formula	theory	remark	Schottky barrier height for electrons [eV]	Schottky barrier height for holes [eV]
Imm2 Cu2GeTe3(121) on Pnnm FeP2(001)	r2SCAN+rVV10 with HSE06 band edges	this method failed a lab check: a barrier's change between two metals on one substrate	0.59	1.02
Ti2AlC/BeTe(110) metal-semiconductor junction	r2SCAN with HSE06 band edges	this method failed a lab check: a barrier's change between two contacts on one III–V crystal; this method failed a lab check: a barrier's change between two nitrides or other such compounds on Si or Ge	1.54	0.87
ZrGa2/4H-SiC(000-1) metal-semiconductor junction	r2SCAN with HSE06 band edges	this method failed its lab check	1.48	1.65
PdBi2/ZnO(0001) metal-semiconductor junction	r2SCAN with HSE06 band edges	this method failed its lab check	-0.52	3.02